Simulation summary

Formula & Space group & System & Functional & Remark & Isotropic ¹⁴N hfcc [MHz] & ¹⁴N dipolar HFCC A$_{dip}$ (A∥ = A$_{iso}$ + 2A_dip) [MHz] & ¹⁴N nuclear quadrupole coupling constant [MHz] & Voronoi atomic spin population ρ [electrons] \\
\hline
wurtzite AlN & P63mc & Mg on Al's site next to interstitial H, charge -1, spin 1/2, about Cs symmetry, nucleus: N with 4 Al at 1.87 to 1.92 Å and 1 H at 2.14 Å, 2.14 Å from the atom with the most spin & PBEsol on HSE06 geometries & this charge is never the stable one & 9.80 & 2.77 & -0.12 & 0.051 \\
alpha-gallium(III) nitride & - & boron–lithium complex (B$_\text{Ga}$–Li$_\text{Ga}$), charge -1, spin 1/2, about C1 symmetry, nucleus: N with 1 B at 1.61 Å and 2 Ga at 2.01 to 2.02 Å, with the most spin & DD-PBE0 on HSE06 geometries & - & 29.8 & 37.0 & 3.77 & 0.785 \\